Q: What does rev-vdW-DF2 give for the reaction Ir(cod)(Cp)* → Ir(cod)* + (Cp)* on Ir(211) precovered with 7.7 O per nm² (1.82 nm² cell, cod: 1,5-cyclooctadiene) (remark: this method missed its lab check on clean surfaces' barriers; DFT didn't follow the whole path)?
A: The activation energy (Ea) relative to the adsorbed reactant state is 0.96 eV.